First-principles data

Formula, Space group, Case, Method, Remark, Largest atomic spin magnetic moment [μB]
CaPbMo2O8, #82, "neutral Cu interstitial (Cu_i), cell size N_atoms = 24", r²SCAN, doubtful, 0.355